Calculated properties

formula & system & theory & remark & result \\
\hline
B substituting for Si at the coincidence interface of C54 TiSi$_2$(001) with Ta-terminated WC-type TaN(0001) & solute coverage of one atom per 1.38 nm², surface unit cells matched 7:19, relative rotation 4.2°, -1.2% and -1.8% strain on TaN, a < b < c setting & DFT (r2SCAN) & not checked against measurements; an idealized interface, with no sites tried inside the TaN; the host has moments that may be an artifact; the conductor would break within itself first & free-surface segregation energy E$_{seg}$^FS (solute on the TaN fracture surface, referenced to a substitutional site in bulk TiSi$_2$, negative if bound) -1.22 eV \\
C54 TiSi$_2$(001)/bcc Ta(110) coincidence interface with Sb at a substitutional Si site & area per solute atom 1.18 nm², surface unit cell ratio 6:15, rotation angle 10.7°, Ta strain 1.6% and 0.2%, axis convention a < b < c & DFT (r2SCAN) & not checked against measurements; an idealized interface, with no sites tried inside the Ta; the conductor would break within itself first & FS segregation energy from bulk TiSi$_2$ substitution to the Ta fracture surface (negative = bound) -2.05 eV \\